First-principles data

Compound  Space group  System  Method  Mode kinetic energy fraction on O at 1.56 Å from the defect P atom (higher value of 2 such neighbors)  Proportion of the vibrational mode's kinetic energy localised on the phosphorus of the defect  Fraction of the mode's kinetic energy on one O atom 1.53 Å from the defect P atom  Proportion of the vibrational mode's kinetic energy carried by an O neighbour 1.56 Å away from the P of the defect (lesser share of 2 such neighbours)
monoclinic HfO2  P21/c  P on Hf's site, charge +1, C1 symmetry, local vibrational mode: the 3rd highest of 4, mainly a stretch of O-P  DFT-r2SCAN  0.54  0.20  0.14  0.08